According to DFT-r2SCAN, rutile RuO$_{2}$ has an absorption length at 30.4 nm (TDDFT) of 12.7 nm, an absorption length at 58.4 nm (TDDFT) of 6.4 nm, a R(30.4 nm) from TDDFT of 1.63 % and a R(58.4 nm) from TDDFT of 11.7 %. According to DFT-r2SCAN, HoRh$_{2}$P$_{2}$ in P4/nmm, no. 129 has an absorption length at 30.4 nm (TDDFT) of 13.4 nm, an absorption length at 58.4 nm (TDDFT) of 10.5 nm, a R(30.4 nm) from TDDFT of 1.96 % and a R(58.4 nm) from TDDFT of 16.7 %. At the DFT-r2SCAN level, Al3BP4 in P-43m shows an absorption length at 30.4 nm (TDDFT) of 280.6 nm, an absorption length at 58.4 nm (TDDFT) of 40.9 nm, a R(30.4 nm) from TDDFT of 0.20 % and a R(58.4 nm) from TDDFT of 7.8 %. At the DFT-r2SCAN level, YCo$_{3}$B$_{2}$ in P6/mmm, no. 191 shows an absorption length at 30.4 nm (TDDFT) of 15.1 nm, an absorption length at 58.4 nm (TDDFT) of 9.2 nm, a R(30.4 nm) from TDDFT of 2.36 % and a R(58.4 nm) from TDDFT of 10.2 %.